{"compound": "reduced-density amorphous InGaZnO4 (ρ = 5.53 g cm⁻³)", "system": "O atom (bonded to 1 In and 2 Zn; 3.65 Å from the defect) at an O vacancy holding one H (charge +1; as H on metal; the missing O was bonded to 2 In, 1 Ga and 1 Zn; nearest metals Ga at 1.8 Å, In at 2.2 Å, In at 2.6 Å, Zn at 3.6 Å and Zn at 3.7 Å)", "method": "HSE06 on r2SCAN geometries", "remark": "such values missed their lab check; a learned potential made the glass; includes a lasting rearrangement of the glass", "quadrupole coupling C_Q of ¹⁷O [MHz]": 6.71}
{"compound": "a-InGaO (In:Ga = 1:2)", "system": "O atom (bonded to 1 In and 2 Ga; 3.77 Å from the defect) at interstitial H (charge +1; as a hydroxyl; nearest metals Ga at 2.4 Å, Ga at 2.5 Å, In at 2.6 Å, In at 2.9 Å and In at 3.1 Å)", "method": "r2SCAN meta-GGA", "remark": "such values missed their lab check; a learned potential made the glass", "quadrupole coupling C_Q of ¹⁷O [MHz]": 6.52, "field-gradient asymmetry η": 0.24}
{"compound": "amorphous In-Ga-Zn oxide (In:Ga:Zn = 5:1:6)", "system": "O atom (bonded to 3 In and 2 Zn; 2.49 Å from the defect) at interstitial H (charge +1; as a hydroxyl; nearest metals Zn at 2.2 Å, Zn at 2.5 Å, In at 2.6 Å, In at 2.7 Å and Ga at 2.9 Å)", "method": "HSE06 on r2SCAN geometries", "remark": "such values missed their lab check; a learned potential made the glass", "quadrupole coupling C_Q of ¹⁷O [MHz]": -1.77}
{"compound": "amorphous indium gallium zinc oxide with an atomic ratio of In:Ga:Zn = 2:1:2", "system": "O atom (bonded to 2 In and 2 Zn at 1.94 to 2.26 Å) (the lower in coupling of 2 such), melt-quench model no. 1, without defects", "method": "r2SCAN with semicore states", "remark": "such values missed their lab check; a learned potential made the glass; the sign means little, as η is near 1", "quadrupole coupling C_Q of ¹⁷O [MHz]": -1.98}
{"compound": "amorphous Ga-Zn oxide (Ga:Zn = 1:1)", "system": "O atom (bonded to 2 Ga and 1 Zn; 2.73 Å from the defect) (the lower in coupling of 2 such) at an O vacancy holding two H (charge 0; as two H on metals; the missing O was bonded to 2 Ga and 2 Zn; nearest metals Ga at 1.9 Å, Zn at 2.3 Å, Zn at 2.7 Å, Zn at 3.0 Å and Ga at 3.0 Å)", "method": "HSE06 on r2SCAN geometries", "remark": "such values missed their lab check; a learned potential made the glass", "quadrupole coupling C_Q of ¹⁷O [MHz]": -5.28}
{"compound": "amorphous indium gallium zinc oxide with an atomic ratio of In:Ga:Zn = 1:2:1", "system": "O atom (bonded to 1 In, 1 Ga and 1 Zn at 1.86 to 2.24 Å), melt-quench model no. 3, without defects", "method": "r2SCAN meta-GGA", "remark": "such values missed their lab check; a learned potential made the glass", "quadrupole coupling C_Q of ¹⁷O [MHz]": 4.97, "field-gradient asymmetry η": 0.69}
{"compound": "amorphous indium gallium zinc oxide with an atomic ratio of In:Ga:Zn = 1:1:2", "system": "O atom (bonded to 1 In, 1 Ga and 2 Zn; 3.29 Å from the defect) at interstitial H (charge +1; as a hydroxyl; nearest metals Zn at 2.2 Å, Zn at 2.5 Å, In at 2.6 Å, In at 2.8 Å and In at 2.8 Å)", "method": "LAK on r2SCAN geometries", "remark": "such values missed their lab check; a learned potential made the glass", "quadrupole coupling C_Q of ¹⁷O [MHz]": 3.10}
{"compound": "a-InGaO (In:Ga = 1:1)", "system": "O atom (bonded to 3 In and 1 Ga; 3.20 Å from the defect) at interstitial H (charge -1; as a hydroxyl; nearest metals In at 2.7 Å, In at 2.7 Å, Ga at 2.9 Å, In at 3.0 Å and In at 3.0 Å)", "method": "HSE06 on r2SCAN geometries", "remark": "such values missed their lab check; a learned potential made the glass; metals trap two of the electrons, and in HSE06 such forms are almost never as stable as charge +1", "quadrupole coupling C_Q of ¹⁷O [MHz]": 3.50}
{"compound": "amorphous indium gallium zinc oxide with an atomic ratio of In:Ga:Zn = 5:1:3", "system": "O atom (bonded to 3 In at 2.12 to 2.18 Å), melt-quench model no. 1, without defects", "method": "r2SCAN with semicore states", "remark": "such values missed their lab check; a learned potential made the glass", "quadrupole coupling C_Q of ¹⁷O [MHz]": 4.25}
{"compound": "a-InGaO (In:Ga = 3:1)", "system": "O atom (bonded to 2 In and 2 Ga at 1.91 to 2.42 Å), melt-quench model no. 3, without defects", "method": "HSE06 on r2SCAN geometries", "remark": "such values missed their lab check; a learned potential made the glass", "quadrupole coupling C_Q of ¹⁷O [MHz]": -3.29}
{"compound": "amorphous indium gallium zinc oxide with an atomic ratio of In:Ga:Zn = 1:1:4", "system": "O atom (bonded to 2 Ga and 2 Zn; 2.81 Å from the defect) at interstitial H (charge -1; as H on metal; nearest metals Ga at 1.5 Å, Ga at 2.3 Å, Zn at 2.5 Å, Zn at 3.0 Å and Ga at 3.1 Å)", "method": "HSE06 on r2SCAN geometries", "remark": "such values missed their lab check; a learned potential made the glass; usually not the lowest form at this charge", "quadrupole coupling C_Q of ¹⁷O [MHz]": 3.05}
{"compound": "amorphous indium gallium zinc oxide with an atomic ratio of In:Ga:Zn = 2:1:1", "system": "O atom (bonded to 2 In and 1 Zn at 1.93 to 2.21 Å), melt-quench model no. 3, without defects", "method": "HSE06 on r2SCAN geometries", "remark": "such values missed their lab check; a learned potential made the glass", "quadrupole coupling C_Q of ¹⁷O [MHz]": 2.06}
{"compound": "amorphous In-Ga-Zn oxide (In:Ga:Zn = 4:1:1)", "system": "O atom (bonded to 3 In and 1 Ga; 2.99 Å from the defect) at an O vacancy holding one H (charge +1; as H on metal; the missing O was bonded to 3 In and 1 Ga; nearest metals In at 2.2 Å, In at 2.3 Å, Zn at 2.8 Å, In at 2.8 Å and Ga at 3.3 Å)", "method": "LAK on r2SCAN geometries", "remark": "such values missed their lab check; a learned potential made the glass", "quadrupole coupling C_Q of ¹⁷O [MHz]": -2.08}
{"compound": "amorphous indium gallium zinc oxide with an atomic ratio of In:Ga:Zn = 2:1:3", "system": "O atom (bonded to 2 In and 2 Zn at 2.01 to 2.23 Å) (the higher in coupling of 2 such), melt-quench model no. 2, without defects", "method": "HSE06 on r2SCAN geometries", "remark": "such values missed their lab check; a learned potential made the glass", "quadrupole coupling C_Q of ¹⁷O [MHz]": 3.60}
{"compound": "amorphous indium gallium zinc oxide with an atomic ratio of In:Ga:Zn = 2:2:1", "system": "O atom (bonded to 2 In and 2 Zn; 3.03 Å from the defect) at interstitial H (charge -1; as a hydroxyl; nearest metals In at 2.6 Å, In at 2.6 Å, In at 2.8 Å, Zn at 3.1 Å and In at 3.2 Å)", "method": "r2SCAN meta-GGA", "remark": "such values missed their lab check; a learned potential made the glass; metals trap two of the electrons, and in HSE06 such forms are almost never as stable as charge +1; includes a lasting rearrangement of the glass", "quadrupole coupling C_Q of ¹⁷O [MHz]": 3.35, "field-gradient asymmetry η": 0.15}
{"compound": "amorphous indium gallium zinc oxide with an atomic ratio of In:Ga:Zn = 4:2:3", "system": "O atom (bonded to 2 In and 1 Zn; 1.86 Å from the defect) at interstitial H (charge +1; as a hydroxyl; nearest metals Zn at 2.4 Å, Zn at 2.5 Å, Zn at 2.6 Å, In at 2.8 Å and In at 3.6 Å)", "method": "HSE06 on r2SCAN geometries", "remark": "such values missed their lab check; a learned potential made the glass; includes a lasting rearrangement of the glass", "quadrupole coupling C_Q of ¹⁷O [MHz]": 4.39}
{"compound": "amorphous In-Ga-Zn oxide (In:Ga:Zn = 3:1:1)", "system": "O atom (bonded to 2 In and 2 Zn; 3.07 Å from the defect) at interstitial H (charge +1; as a hydroxyl; nearest metals In at 2.5 Å, Zn at 2.6 Å, In at 2.8 Å, In at 2.8 Å and Zn at 2.8 Å)", "method": "r2SCAN meta-GGA", "remark": "such values missed their lab check; a learned potential made the glass; includes a lasting rearrangement of the glass", "quadrupole coupling C_Q of ¹⁷O [MHz]": 3.34, "field-gradient asymmetry η": 0.73}
{"compound": "amorphous indium gallium zinc oxide with an atomic ratio of In:Ga:Zn = 1:3:2", "system": "O atom (bonded to 3 Ga; 2.82 Å from the defect) at an O vacancy holding one H (charge +1; as H on metal; the missing O was bonded to 2 Ga and 1 Zn; nearest metals Ga at 1.7 Å, Zn at 1.9 Å, Ga at 2.1 Å, Ga at 2.9 Å and In at 3.5 Å)", "method": "LAK on r2SCAN geometries", "remark": "such values missed their lab check; a learned potential made the glass", "quadrupole coupling C_Q of ¹⁷O [MHz]": 5.19}
{"compound": "Ga2O3 in the amorphous phase", "system": "O atom (bonded to 3 Ga; 2.42 Å from the defect) at an O vacancy (charge 0; the missing O was bonded to 3 Ga; nearest metals Ga at 1.4 Å, Ga at 1.6 Å, Ga at 2.1 Å, Ga at 3.0 Å and Ga at 3.4 Å)", "method": "LAK on r2SCAN geometries", "remark": "such values missed their lab check; a learned potential made the glass", "quadrupole coupling C_Q of ¹⁷O [MHz]": 5.14}
{"compound": "amorphous indium gallium zinc oxide with an atomic ratio of In:Ga:Zn = 3:1:2", "system": "O atom (bonded to 3 In and 2 Zn; to 3 In and 1 Zn without the defect; 2.85 Å from the defect) at an O vacancy holding one H (charge -1; as H on metal; the missing O was bonded to 3 In and 1 Zn; nearest metals Zn at 1.7 Å, In at 2.1 Å, In at 2.4 Å, In at 2.5 Å and In at 3.5 Å)", "method": "r2SCAN meta-GGA", "remark": "such values missed their lab check; a learned potential made the glass; it may ionize in a larger cell; metals trap two of the electrons, and in HSE06 such forms are almost never as stable as charge +1", "quadrupole coupling C_Q of ¹⁷O [MHz]": -1.51, "field-gradient asymmetry η": 0.60}